Calculated properties

harmonic transition-state theory on optB88-vdW//rev-vdW-DF2 predicts that loss of H from cyclo[C(CH(CH₃)₂)CH₂CH₂C(CH₃)CHCH]* to the surface, giving cyclo[C(CH(CH₃)₂)CHCH₂C(CH₃)CHCH]* + H*, on Ru(10-11) (remark: the same calculation in rev-vdW-DF2 missed its lab check on barriers) has a log10 of the forward rate coefficient in s⁻¹ at 200 °C of 13.0, a log10 of the forward rate coefficient in s⁻¹ at 300 °C of 13.1, a log10 of the forward rate coefficient in s⁻¹ at 400 °C of 13.1, a log10(k_rev/s⁻¹) at 300 °C, per site at unit coverages of 6.8 and a log10 of the reactive uptake coefficient per gas-surface collision at T = 300 °C of 0.0.
harmonic transition-state theory on r2SCAN+rVV10//rev-vdW-DF2 gives the reaction N₂H₄* + Cl* → NH₂NH* + HCl* on Mo(110) precovered with 8.9 Cl per nm² (periodic surface cell of 1.12 square nanometres) (remark: the same calculation in rev-vdW-DF2 missed its lab check on clean surfaces' barriers; the layer rearranges into a higher form than its reference, and a lower one may exist; the barrier may be too high, as the path starts above the reactants' lowest state) a log10 of the site-normalized forward rate constant in s⁻¹ at unit coverages, 200 °C of 6.9, a log10 of the site-normalized forward rate constant in s⁻¹ at unit coverages, 300 °C of 8.2, a log10 of the site-normalized forward rate constant in s⁻¹ at unit coverages, 400 °C of 9.1 and a log10(k_rev/s⁻¹) at 300 °C, per site at unit coverages of 6.8.
harmonic transition-state theory on r2SCAN+rVV10//rev-vdW-DF2 predicts that the reaction cyclo[CH2CH2CH2CH2CH]* → cyclo[CH2CH2CH2CHCH]* + H* on Rh(111) (remark: the same calculation in rev-vdW-DF2 missed its lab check on barriers; the saddle is mainly another motion than the bond's breaking; the slab's lower magnetic state isn't used) has a log10 of the forward rate coefficient in s⁻¹ at 200 °C of 10.5, a log10 of the forward rate coefficient in s⁻¹ at 300 °C of 10.9, a log10 of the forward rate coefficient in s⁻¹ at 400 °C of 11.1 and a log10(k_rev/s⁻¹) at 300 °C, per site at unit coverages of 5.2.